{"formula": "CuZnO2", "sg": "P-6m2, no. 187", "xc": "r2SCAN", "density of states within about 0.2 eV of the Fermi level [states/eV per atom]": 0.239, "mean Fermi velocity [10⁵ m/s]": 3.639, "spin polarisation near the Fermi level [%]": -69.51}